Computed values

crystal; space group; method; result
MgNb₄S₈; P6₃/mmc, no. 194; r2SCAN meta-GGA; "Drude plasma frequency 1.73 eV; Fermi-surface rms average of vF 2.56 ×10⁵ m/s; ρ0λ product 45.6 ×10⁻¹⁶ Ω m²; minimum plasma frequency 0.65 eV; maximum plasma frequency 2.07 eV; ρλ product along the best axis 32.2 ×10⁻¹⁶ Ω m²"
Sr2NpZrO6; C2/m; r²SCAN+U; abs(m_spin) on Np (SOC) 2.46 Bohr magnetons
Nb2NiOsSn2; I-42d; r2SCAN meta-GGA; "me* (∥ ab) 0.65 mₑ; c-axis electron effective mass 1.5 mₑ"
Nb3Co3N; Fd-3m; r2SCAN meta-GGA; "magnitude of CQ(N) 0.278 MHz; max. NQR freq. (N) 0.209 MHz"
AlHf₆Zn; P4/mmm, no. 123; r2SCAN meta-GGA; mean atomic volume 19.9 Å^3/atom
C4H12N4O6; C2/c; r²SCAN+rVV10 shifted to the HSE06 gap; "refractive index at 589 nm at 3° to the c axis 1.47; refractive index at 589 nm nearly normal to the bc plane 1.67; nb(589 nm) 1.68"
full-Heusler Fe₂GeTi; -; r²SCAN shifted to the HSE06 gap; "linear absorption coefficient (direct transitions, 589 nm) 9.4 per μm; η_max of an ideal 0.5 μm thick solar cell (direct transitions only) 26.9 %"
B₄Ni₂Ti; Immm, no. 71; r2SCAN meta-GGA; "NN B–B separation 1.75 angstrom; minimum nickel–boron bond distance d_min 2.06 angstrom; minimum titanium–boron bond distance d_min 2.32 angstrom"
B₄FrH₁₆Y; I4₁/a, no. 88; r2SCAN meta-GGA; "electron occupation of the 4d subshell per yttrium atom 1.6; barycentre of the filled part of the Y 4d band referenced to the valence band edge Ev -1.80 eV; electron occupation of the 2p subshell per boron atom 2.7; barycentre of the filled part of the B 2p band referenced to the valence band edge Ev -0.79 eV; electron occupation of the 1s subshell per hydrogen atom 1.0; barycentre of the filled part of the H 1s band referenced to the valence band edge Ev -1.97 eV"
Co₂Sn₄Y₃; C2/m, no. 12; r2SCAN meta-GGA; "Drude plasma frequency 2.04 eV; Fermi-surface rms average of vF 2.78 ×10⁵ m/s; ρ0λ product 35.9 ×10⁻¹⁶ Ω m²; minimum plasma frequency 1.89 eV; maximum plasma frequency 2.25 eV; ρλ product along the best axis 30.9 ×10⁻¹⁶ Ω m²"
GdPdSbO6; P312; r2SCAN meta-GGA; saturation magnetization 0.70 T
NpO₁₀P₂Zn₂; C2/m, no. 12; r²SCAN+U; on-site magnetic moment m_Np 0.86 Bohr magnetons